amorphous 1:3:2 indium-gallium-zinc oxide, O atom (neighbours Ga at 1.82 Å (which has 3 O), Ga at 1.86 Å (4 O), Zn at 1.90 Å (4 O); 3.04 Å from the defect) at an O vacancy (charge +1; the missing O was bonded to 2 Ga and 1 Zn; nearest metals Ga at 1.9 Å, Ga at 1.9 Å, Zn at 2.8 Å, Ga at 3.2 Å and Ga at 3.3 Å) | HSE06 on r2SCAN geometries (remark: not checked against measurements; a learned potential made the glass; this form is never the stable one in HSE06) | isotropic ¹⁷O hyperfine coupling -27.2 MHz | principal ¹⁷O hyperfine value (smallest in size) -15.4 MHz | principal ¹⁷O hyperfine value (middle in size) -15.7 MHz | principal ¹⁷O hyperfine value (largest in size) -50.5 MHz
a-In-Ga-O (cation ratio In:Ga = 1:1), O atom (neighbours Ga at 1.88 Å (which has 4 O), In at 2.22 Å (5 O), In at 2.23 Å (6 O), In at 2.37 Å (6 O); 3.46 Å from the defect) at an O vacancy (charge +1; the missing O was bonded to 2 In and 1 Ga; nearest metals In at 1.9 Å, In at 2.0 Å, Ga at 2.3 Å, Ga at 3.6 Å and Ga at 3.6 Å) | LAK on r2SCAN geometries (remark: not checked against measurements; a learned potential made the glass; this form is never the stable one in HSE06) | isotropic ¹⁷O hyperfine coupling -45.3 MHz | principal ¹⁷O hyperfine value (smallest in size) -37.3 MHz | principal ¹⁷O hyperfine value (middle in size) -37.7 MHz | principal ¹⁷O hyperfine value (largest in size) -60.9 MHz